compound; symmetry; system; functional; remark; result
BaSrTiSnO6; F-43m, #216; -; SevenNet-l3i5 (machine-learned potential); -; formation energy -2.65 eV atom⁻¹
cesium rhodium selenide (CsRhSe2); P-3m1, #164; (11-20) face, d_slab = 9.7 Å; rev-vdW-DF2; -; electron affinity 2.94 eV
CaMnOS; Cmc2_1, #36; -; DFT-LDA; not the ground state; calculated band gap 1.01 eV
TaWS4; Pmmn; sheet, 2 layers; r2SCAN+D3(BJ); -; density of states N(E) averaged over approximately EF ± 0.2 eV 0.358 states/eV per atom
potassium lithium hafnium selenide (K2Li2HfSe4); C2/m, #12; neutral V_K, supercell size: 27 atoms; GGA-PBEsol; -; "calculated largest energy gap near the Fermi level 1.062 eV; calculated gap between the highest occupied and lowest unoccupied levels 0.000 eV"
CrW5Os2S8; P1; -; HSE; -; formation energy -0.18 eV atom⁻¹
Mg3Pb5S7Se; Cm, #8; -; HSE; -; "calculated largest energy gap near the Fermi level 0.457 eV; calculated gap between the highest occupied and lowest unoccupied levels 0.457 eV"
Cu2ZnSiTe2Se2; P1, #1; -; HSE; -; mixing enthalpy with respect to P1 Cu2ZnSiTe4 and P1 Cu2ZnSiSe4 13.84 meV per atom
Mg5Zn3O8; F222; neutral F interstitial, 32-atom cell; rev-vdW-DF2; -; "total magnetization of the cell 1 μB; largest atomic spin magnetic moment 0.565 μB"
potassium thallium bromide (KTl4Br5); Immm, #71; -; DFT-LDA; -; "calculated largest energy gap near the Fermi level 1.969 eV; calculated gap between the highest occupied and lowest unoccupied levels 1.969 eV"
intermetallic ZrRuRhGa; F-43m, #216; (110) face, d_slab = 11.0 Å; r²SCAN; -; "average nearest-neighbor distance 2.654 Å; film thickness t from the outermost nuclear positions 8.990 Å; closest atom–atom distance 2.580 Å"
intermetallic Rh4CuZnGa2; P4/mmm, #123; neutral Rh_Zn, 32-atom host supercell, chemical potentials taken from the elemental phases; GGA-PBEsol; -; formation enthalpy 1.78 eV
TaMo2S3Se3; Cm, #8; -; HSE06+D3(BJ); -; density of states N(E) averaged over approximately EF ± 0.2 eV 0.237 states/eV per atom
rock salt zirconium nitride; Fm-3m, #225; Ce_Zr, site fraction 1/16; r²SCAN; -; substitutional energy 0.83 eV
strontium silver silicide (SrAgSi); P6_3/mmc, #194; Ba_Sr, site fraction 1/8; GGA-PBEsol; -; substitutional energy 0.14 eV
magnesium lutetium titanium oxide (MgLu2TiO6); P2_1/c, #14; neutral V_Ti, supercell size: 40 atoms; r²SCAN; -; "average outward relaxation of the first-neighbor shell around the defect 0.096 Å; largest atomic shift in the host crystal 0.245 Å"